Calculated properties

| formula | system | theory | remark | O K-edge XANES onset energy at σ = 0.25 Mb [eV] | intensity-weighted mean energy of the O K-edge absorption (528–548 eV) [eV] | 1st peak energy in O K-XANES (of 5 peaks) [eV] | hν at the 2nd of 5 O K-edge absorption maxima [eV] | O K-edge XAS peak energy E_peak (3rd of 5) [eV] | photon energy of the 4th of 5 absorption maxima at the oxygen K edge [eV] |
|---|---|---|---|---|---|---|---|---|---|
| amorphous InGaZnO4 of low density (4.75 g/cm³) | O atom (neighbours Zn at 1.95 Å (which has 4 O), Zn at 2.00 Å (4 O), Zn at 2.05 Å (4 O), In at 2.06 Å (6 O)), defect-free, quenched sample 3, 1 eV broadening, energy scale calibrated to ZnO's measured peak | r2SCAN with a full core hole | such values missed their lab check; a learned potential made the glass | 531.88 | 538.81 | 534.1 | 537.4 | 540.2 | 543.2 |